Simulation summary

compound; system; method; remark; result
substrate-free HfO2 film 3 cation layers thick, cut parallel to the (010) plane of the monoclinic P21/c crystal; adsorbate-free; r²SCAN+rVV10; "not checked against measurements; it may have no barrier to the lower form; only metastable"; "mean nearest-neighbor cation–anion distance in cation layer 1 from the surface (two-face average) 2.058 Å; mean nearest-neighbor cation–anion distance in cation layer 2 from the surface (two-face average) 2.125 Å"
slab model of the antipolar orthorhombic Pbca ZrO2 (100) surface (free-standing, 6 cation layers); top and bottom surfaces each with 3 H2O added per 27 Å², Miller indices of the 10.1 × 5.3 × 5.1 Å cell; r²SCAN+rVV10; not checked against measurements; "mean nearest-neighbor cation–anion distance in cation layer 1 from the surface (two-face average) 2.144 Å; mean nearest-neighbor cation–anion distance in cation layer 2 from the surface (two-face average) 2.150 Å; mean nearest-neighbor cation–anion distance in cation layer 3 from the surface (two-face average) 2.150 Å"
free-standing (110) slab of polar orthorhombic (Pca21) Hf0.5Zr0.5O2 with 8 cation layers; 1 H2O adsorbed for every 37 Å² of each face, alternately stacked Hf and Zr planes, polar direction parallel to c; r²SCAN+rVV10; not checked against measurements; "mean nearest-neighbor cation–anion distance in cation layer 1 from the surface (two-face average) 2.094 Å; mean nearest-neighbor cation–anion distance in cation layer 2 from the surface (two-face average) 2.132 Å; mean nearest-neighbor cation–anion distance in cation layer 3 from the surface (two-face average) 2.134 Å; mean nearest-neighbor cation–anion distance in cation layer 4 from the surface (two-face average) 2.138 Å"